| crystal | space group | case | method | result |
|---|---|---|---|---|
| Be7Sn9As16 | I-4 | - | r²SCANh | theoretical band-gap energy 0.00 eV |
| Ca$_7$Bi$_3$N$_2$ (calcium bismuth nitride) | Cmmm | - | r²SCAN | Wulff shape elongation 1.11; flatness of the equilibrium crystal shape 3.102; Wulff area fraction of the main facet family 63 %; area-weighted mean surface energy from the Wulff construction 0.45 J m-2; nanoparticle formation energy (size 5 nm) -0.990 eV/atom; sphericity of the Wulff shape 0.72 |
| eulytite-type Bi$_4$Ge$_3$O$_{12}$ | - | - | r²SCANh | formation enthalpy -1.59 eV/atom |
| Y$_5$Sn$_4$ intermetallic | Pnma | - | r²SCAN | mean energy for a set of vacant lattice sites 1.72 eV |
| KSbO3 | R-3 | - | r²SCAN | formation enthalpy -1.78 eV/atom |
| Sc$_4$AuGa$_3$ intermetallic | P4/mmm | (214) slab | r²SCAN+rVV10 | surface energy γ 1.51 J m-2 |
| ScTaGe | P4/nmm | - | r²SCAN+rVV10 | incompressibility 130 GPa |
| ScTeSe2 | Cmcm | - | r²SCAN+D4 | ρ$_{calc}$ 5.89 g/cm³; energy above the convex hull of competing phases 310 meV atom⁻¹; electronic DOS g(E$_F$) 0.36 per eV per atom |
| NiMo$_6$Te$_8$ (nickel molybdenum telluride) | P1 | - | r²SCAN | modulus of rigidity 26 GPa; modulus of elasticity 65 GPa |
| Cu2GaAlS4 | I-4 | - | HSE06 | theoretical band-gap energy 2.65 eV |
| Ti$_2$VO$_4$ (titanium vanadium oxide) | Imma | neutral missing vanadium atom (Va$_\text{V}$) | r²SCAN+U | net moment change per monovacancy (ΔM$_{vac}$) -5 Bohr magnetons |
| La$_3$Au$_4$ intermetallic | R$\bar{3}$ | (11$\bar{2}$0) slab | r²SCAN | E$_{vac}$ − E$_F$ 3.10 eV |